Q: What does r2SCAN give for the P_Si–Sc_Si pair in 4H-silicon carbide (No. 186) (4H polytype, charge 0, C1 symmetry, atom: the defect's P, with 4 C as neighbours)?
A: The on-site force constant (stiffest axis, with all other atoms held) is 35.3 eV/Å², the on-site force constant (middle axis, with all other atoms held) is 29.5 eV/Å² and the on-site force constant (softest axis, with all other atoms held) is 28.4 eV/Å².